Computed values

According to r²SCAN, an O atom (bonded to 1 Ga and 2 Zn; 2.96 Å from the defect) at interstitial H (charge -1; as a hydroxyl; nearest metals Ga at 2.4 Å, Zn at 2.5 Å, Zn at 2.6 Å, Zn at 2.6 Å and Ga at 2.7 Å) in a-GaZnO (Ga:Zn = 2:1) (remark: not checked against measurements; a learned potential made the glass; metals trap two of the electrons; includes a lasting rearrangement of the glass; without the cell's charged background, about 0.2 eV higher per unit of positive charge; with the core hole its sign may differ) has an O 1s BE shift (initial state only) vs. mean O BE of the defect-free film of -0.54 eV and an initial-state oxygen 1s core-electron binding energy minus that of the same atom without the defect of 0.08 eV.
At the r²SCAN level, an O atom (bonded to 2 In and 1 Ga; 2.87 Å from the defect) at interstitial H (charge +1; as a hydroxyl; nearest metals In at 2.4 Å, In at 2.6 Å, Ga at 2.8 Å, In at 2.8 Å and In at 3.0 Å) in a-InGaO (In:Ga = 3:1) (remark: not checked against measurements; a learned potential made the glass; includes a lasting rearrangement of the glass; without the cell's charged background, about 0.2 eV higher per unit of positive charge; with the core hole its sign may differ) shows an O 1s BE shift (initial state only) vs. mean O BE of the defect-free film of 0.25 eV and an initial-state oxygen 1s core-electron binding energy minus that of the same atom without the defect of 0.05 eV.
According to r²SCAN, an O atom (bonded to 2 In and 2 Zn; 3.53 Å from the defect) at interstitial H (charge +1; as a hydroxyl; nearest metals In at 2.6 Å, In at 2.6 Å, In at 2.7 Å, Zn at 2.8 Å and Zn at 2.9 Å) in a-InZnO (In:Zn = 2:1) (remark: not checked against measurements; a learned potential made the glass; without the cell's charged background, about 0.2 eV higher per unit of positive charge; with the core hole its sign may differ) has an O 1s BE shift (initial state only) vs. mean O BE of the defect-free film of 0.16 eV and an initial-state oxygen 1s core-electron binding energy minus that of the same atom without the defect of -0.01 eV.
At the r²SCAN level, an O atom (bonded to 1 In and 2 Ga; 2.94 Å from the defect) at an O vacancy holding one H (charge +1; as H on metal; the missing O was bonded to 1 In and 2 Ga; nearest metals Ga at 1.6 Å, In at 2.1 Å, Ga at 2.1 Å, In at 3.5 Å and Ga at 3.7 Å) in a-InGaO (In:Ga = 1:1) (remark: not checked against measurements; a learned potential made the glass; without the cell's charged background, about 0.2 eV higher per unit of positive charge; with the core hole its sign may differ) shows an O 1s BE shift (initial state only) vs. mean O BE of the defect-free film of 0.35 eV and an initial-state oxygen 1s core-electron binding energy minus that of the same atom without the defect of -0.09 eV.
At the r²SCAN level, an O atom (bonded to 2 In, 1 Ga and 1 Zn; 3.13 Å from the defect) at an O vacancy holding two H (charge 0; as two H on metals; the missing O was bonded to 1 In and 2 Ga; nearest metals Ga at 2.0 Å, Ga at 2.2 Å, In at 2.7 Å, In at 3.4 Å and In at 3.6 Å) in non-crystalline In–Ga–Zn oxide with [In]:[Ga]:[Zn] = 3:1:1 (remark: not checked against measurements; a learned potential made the glass; with the core hole its sign may differ) shows an O 1s BE shift (initial state only) vs. mean O BE of the defect-free film of -0.30 eV and an initial-state oxygen 1s core-electron binding energy minus that of the same atom without the defect of 0.02 eV.
According to r²SCAN, an O atom (bonded to 1 In and 2 Ga; 2.51 Å from the defect) at interstitial H (charge -1; as H on metal; nearest metals Ga at 1.6 Å, Ga at 2.0 Å, Ga at 2.9 Å, Ga at 3.0 Å and In at 3.1 Å) in a-InGaO (In:Ga = 1:2) (remark: not checked against measurements; a learned potential made the glass; usually not the lowest form at this charge; without the cell's charged background, about 0.2 eV higher per unit of positive charge; with the core hole its sign may differ) has an O 1s BE shift (initial state only) vs. mean O BE of the defect-free film of 0.23 eV and an initial-state oxygen 1s core-electron binding energy minus that of the same atom without the defect of -0.18 eV.
At the r²SCAN level, an O atom (bonded to 4 In; 3.57 Å from the defect) at an O vacancy (charge 0; the missing O was bonded to 4 In; nearest metals In at 1.8 Å, In at 1.9 Å, In at 1.9 Å, In at 3.6 Å and In at 3.7 Å) in non-crystalline In–Ga–Zn oxide with [In]:[Ga]:[Zn] = 5:1:3 (remark: not checked against measurements; a learned potential made the glass; with the core hole its sign may differ) shows an O 1s BE shift (initial state only) vs. mean O BE of the defect-free film of -0.33 eV and an initial-state oxygen 1s core-electron binding energy minus that of the same atom without the defect of 0.15 eV.
According to r²SCAN, an O atom (bonded to 4 In; 2.70 Å from the defect) at an O vacancy (charge +2; the missing O was bonded to 4 In; nearest metals In at 2.4 Å, In at 2.4 Å, In at 2.4 Å, In at 2.5 Å and In at 3.1 Å) in am-In2O3 (remark: not checked against measurements; a learned potential made the glass; without the cell's charged background, about 0.2 eV higher per unit of positive charge; with the core hole its sign may differ) has an O 1s BE shift (initial state only) vs. mean O BE of the defect-free film of 0.21 eV and an initial-state oxygen 1s core-electron binding energy minus that of the same atom without the defect of 0.23 eV.
At the r²SCAN level, an O atom (bonded to 1 In, 1 Ga and 2 Zn; 3.27 Å from the defect) at interstitial H (charge +1; as a hydroxyl; nearest metals Zn at 2.4 Å, Zn at 2.4 Å, Zn at 2.5 Å, In at 2.7 Å and Zn at 2.8 Å) in non-crystalline In–Ga–Zn oxide with [In]:[Ga]:[Zn] = 1:1:2 (remark: not checked against measurements; a learned potential made the glass; includes a lasting rearrangement of the glass; without the cell's charged background, about 0.2 eV higher per unit of positive charge; with the core hole its sign may differ) shows an O 1s BE shift (initial state only) vs. mean O BE of the defect-free film of 0.03 eV and an initial-state oxygen 1s core-electron binding energy minus that of the same atom without the defect of -0.59 eV.
At the r²SCAN level, an O atom (bonded to 1 In, 1 Ga and 2 Zn; to 1 Ga and 2 Zn without the defect; 2.85 Å from the defect) at an O vacancy holding one H (charge -1; as H on metal; the missing O was bonded to 1 In, 1 Ga and 1 Zn; nearest metals In at 1.7 Å, Ga at 1.8 Å, Ga at 2.7 Å, Ga at 3.1 Å and In at 3.7 Å) in non-crystalline In–Ga–Zn oxide with [In]:[Ga]:[Zn] = 3:2:1 (remark: not checked against measurements; a learned potential made the glass; metals trap two of the electrons, and in HSE06 such forms are almost never as stable as charge +1; includes a lasting rearrangement of the glass; without the cell's charged background, about 0.2 eV higher per unit of positive charge; with the core hole its sign may differ) shows an O 1s BE shift (initial state only) vs. mean O BE of the defect-free film of 0.09 eV and an initial-state oxygen 1s core-electron binding energy minus that of the same atom without the defect of 0.38 eV.
According to r²SCAN, an O atom (bonded to 2 Ga and 1 Zn; 2.87 Å from the defect) (the lower in shift of 2 such) at an O vacancy holding one H (charge +1; as H on metal; the missing O was bonded to 1 Ga and 3 Zn; nearest metals Ga at 1.8 Å, Zn at 2.0 Å, Zn at 2.3 Å, Zn at 2.8 Å and Ga at 3.4 Å) in non-crystalline In–Ga–Zn oxide with [In]:[Ga]:[Zn] = 1:3:6 (remark: not checked against measurements; a learned potential made the glass; without the cell's charged background, about 0.2 eV higher per unit of positive charge; with the core hole its sign may differ) has an O 1s BE shift (initial state only) vs. mean O BE of the defect-free film of 0.42 eV and an initial-state oxygen 1s core-electron binding energy minus that of the same atom without the defect of -0.03 eV.
According to r²SCAN, an O atom (bonded to 3 In and 1 Zn; 3.48 Å from the defect) at interstitial H (charge +1; as a hydroxyl; nearest metals Zn at 2.5 Å, In at 2.6 Å, In at 2.6 Å, In at 3.0 Å and Zn at 3.2 Å) in a-InZnO (In:Zn = 5:1) (remark: not checked against measurements; a learned potential made the glass; without the cell's charged background, about 0.2 eV higher per unit of positive charge; with the core hole its sign may differ) has an O 1s BE shift (initial state only) vs. mean O BE of the defect-free film of 0.03 eV and an initial-state oxygen 1s core-electron binding energy minus that of the same atom without the defect of 0.02 eV.
At the r²SCAN level, an O atom (bonded to 3 Ga; 2.97 Å from the defect) at an O vacancy holding one H (charge +1; as H on metal; the missing O was bonded to 4 Ga; nearest metals Ga at 1.9 Å, Ga at 2.2 Å, Ga at 2.3 Å, Ga at 2.5 Å and Ga at 3.3 Å) in a-InGaO (In:Ga = 1:5) (remark: not checked against measurements; a learned potential made the glass; without the cell's charged background, about 0.2 eV higher per unit of positive charge; with the core hole its sign may differ) shows an O 1s BE shift (initial state only) vs. mean O BE of the defect-free film of 0.36 eV and an initial-state oxygen 1s core-electron binding energy minus that of the same atom without the defect of -0.19 eV.
According to r²SCAN, an O atom (bonded to 1 In and 3 Zn; 3.69 Å from the defect) at interstitial H (charge +1; as a hydroxyl; nearest metals Zn at 2.4 Å, Zn at 2.4 Å, Zn at 2.5 Å, Zn at 2.5 Å and In at 3.0 Å) in amorphous In-Zn oxide (In:Zn = 1:3) (remark: not checked against measurements; a learned potential made the glass; includes a lasting rearrangement of the glass; without the cell's charged background, about 0.2 eV higher per unit of positive charge; with the core hole its sign may differ) has an O 1s BE shift (initial state only) vs. mean O BE of the defect-free film of -0.12 eV and an initial-state oxygen 1s core-electron binding energy minus that of the same atom without the defect of 0.03 eV.
At the r²SCAN level, an O atom (bonded to 2 In, 1 Ga and 1 Zn; 2.91 Å from the defect) at interstitial H (charge +1; as a hydroxyl; nearest metals Zn at 2.5 Å, In at 2.6 Å, In at 2.7 Å, Zn at 2.9 Å and In at 3.1 Å) in non-crystalline In–Ga–Zn oxide with [In]:[Ga]:[Zn] = 2:1:2 (remark: not checked against measurements; a learned potential made the glass; without the cell's charged background, about 0.2 eV higher per unit of positive charge; with the core hole its sign may differ) shows an O 1s BE shift (initial state only) vs. mean O BE of the defect-free film of 0.13 eV and an initial-state oxygen 1s core-electron binding energy minus that of the same atom without the defect of 0.06 eV.
At the r²SCAN level, an O atom (bonded to 1 In and 3 Zn; 3.70 Å from the defect) at interstitial H (charge -1; as a hydroxyl; nearest metals Zn at 2.0 Å, Zn at 2.3 Å, Zn at 2.5 Å, Zn at 2.5 Å and Zn at 2.8 Å) in a-InZnO (In:Zn = 1:5) (remark: not checked against measurements; a learned potential made the glass; it may ionize in a larger cell; metals trap two of the electrons, and in HSE06 such forms are almost never as stable as charge +1; without the cell's charged background, about 0.2 eV higher per unit of positive charge; with the core hole its sign may differ) shows an O 1s BE shift (initial state only) vs. mean O BE of the defect-free film of -0.19 eV and an initial-state oxygen 1s core-electron binding energy minus that of the same atom without the defect of -0.11 eV.